Calculated properties

formula	system	theory	remark	transition level above valence band of 4H-SiC (-1/-2) [eV]
C on Si's site near the interface of nitrided SiO2 on the polar faces of 4H-SiC	1.1 Å into the 4H-SiC from interface 2, the C face, (000-1), of 4H-SiC against nitrided SiO2, at a site bonded to 2 C + 2 N	r2SCAN	one site in one model; the same calculation in HSE06 missed its lab check	2.02